rVV10 run on AlSCl in P21/m, #11, neutral chlorine vacancy defect, 48-atom cell, from the pure elements finished: formation energy = 3.62 eV
DFT-PBEsol run on MnNiF6 in R-3, (11-20) surface, 7.4 Å film finished: surface energy = 0.91 J/m²
DFT-HSE06 run on Mg4Ag3In in P4/mmm, Ga substituting for In, 1 in 4 finished: substitution energy = -0.03 eV
DFT-HSE06 run on BaRh2In in R-3m, #166, (10-10)-oriented surface, 8.0 Å film finished: density of states within about 0.2 eV of the Fermi level = 0.317 states/eV per atom